MoO<sub>2</sub>Cl<sub>2</sub>(ads) → MoO<sub>2</sub>Cl(ads) + Cl(ads) on Mo(110) at an O precoverage of 10.7 nm⁻², A = 1.12 nm²; harmonic transition-state theory on RPBE//rev-vdW-DF2 (remark: the layer has a lower arrangement that the search missed; the barrier may be far too high, as the path may not begin at the reactant's lowest pose; the layer rearranges into a higher form than its reference, and a lower one may exist; no saddle was found on the path; may be too fast, as any rise to the separated fragments isn't counted); log10 of the reaction probability per collision from the gas (300 °C, if the layer doesn't block it) -11.4
the reaction CH3CH2OH* → CH2CH2OH* + H* on Rh(111) precovered with 9.9 CO per nm², 1.01 nm² cell; harmonic transition-state theory on optB88-vdW//rev-vdW-DF2 (remark: the same calculation in rev-vdW-DF2 missed its lab check on clean surfaces' barriers; any barrier to entering the layer is left out); log10 of the reaction probability per collision from the gas (300 °C, if the layer doesn't block it) -7.4
the reaction Ru(dmbd)(CO)3* → Ru(dmbd)(CO)2* + CO* on Ru(0001) precovered with 7.5 O per nm², 1.59 nm² cell, dmbd: 2,3-dimethylbutadiene; harmonic transition-state theory on RPBE//rev-vdW-DF2 (remark: may be too fast, as any rise to the separated fragments isn't counted); log10 of the reaction probability per collision from the gas (300 °C, if the layer doesn't block it) -15.0
O<sub>2</sub>* → 2 O* on acac-precovered Ir(111) (1.9 acac/nm²), 1.61 nm² cell, acac: acetylacetonate; harmonic transition-state theory on r2SCAN+rVV10//rev-vdW-DF2 (remark: the same calculation in rev-vdW-DF2 missed its lab check on clean surfaces' barriers; the barrier may be too high, as the path starts above the reactants' lowest state; any barrier to entering the layer is left out); log10 of the reaction probability per collision from the gas (300 °C, if the layer doesn't block it) 0.0
Si<sub>3</sub>H<sub>8</sub>(a) → SiH<sub>3</sub>SiHSiH<sub>3</sub>(a) + H(a) on the (110) face of CsCl-prototype RuSi terminated by both Ru and Si; harmonic transition-state theory on r2SCAN+rVV10//rev-vdW-DF2 (remark: the same calculation in rev-vdW-DF2 missed its lab check on barriers; the surface itself rearranges; it probably has a faster way to split); log10 of the reaction probability per collision from the gas (300 °C) 0.0
reaction Cu(acac)2* → Cu(CH3C(O)CHC(CH2)O)(acac)* + H* on Al-terminated θ-CuAl2(001) precovered with 5.5 CH3 per nm², 1.83 nm² cell, acac: acetylacetonate; harmonic transition-state theory on RPBE//rev-vdW-DF2 (remark: the surface itself rearranges; the layer rearranges into a higher form than its reference, and a lower one may exist; may be too fast, as any rise to the separated fragments isn't counted); log10 of the reaction probability per collision from the gas (300 °C, if the layer doesn't block it) -19.7
SiH<sub>2</sub>Cl<sub>2</sub>* → SiHCl<sub>2</sub>* + H* on Cl-precovered Co/Si-terminated CoSi(100) (8.5 Cl/nm²), A = 1.17 nm²; harmonic transition-state theory on RPBE//rev-vdW-DF2 (remark: the surface itself rearranges; getting through the layer probably has a higher barrier); log10 of the reaction probability per collision from the gas (300 °C, if the layer doesn't block it) -25.4
reaction MoH2Cp2* → MoHCp2* + H* on Si-terminated tetragonal MoSi2(112) precovered with 15.7 Si per nm², A = 1.65 nm²; harmonic transition-state theory on r2SCAN+rVV10//rev-vdW-DF2 (remark: the same calculation in rev-vdW-DF2 missed its lab check on clean surfaces' barriers; the barrier may be far too high, as the path may not begin at the reactant's lowest pose; the search may have missed a lower arrangement of the layer; the layer is metastable; may be too fast, as any rise to the separated fragments isn't counted); log10 of the reaction probability per collision from the gas (300 °C) 0.0
elementary step AlClI<sub>2</sub>* → AlI<sub>2</sub>* + Cl* at the Al/Co-terminated (110) surface of CoAl; harmonic transition-state theory on optB88-vdW//rev-vdW-DF2 (remark: the same calculation in rev-vdW-DF2 missed its lab check on barriers); log10 of the reaction probability per collision from the gas (300 °C) 0.0
bond scission in SiClI<sub>3</sub>* yielding SiI<sub>3</sub>* + Cl* on Si-terminated TiSi(210) (axes chosen so that b < c < a); harmonic transition-state theory on optB88-vdW//rev-vdW-DF2 (remark: the same calculation in rev-vdW-DF2 missed its lab check on barriers; an earlier saddle may be higher; it probably has a faster way to split; no saddle was found on the path); log10 of the reaction probability per collision from the gas (300 °C) 0.0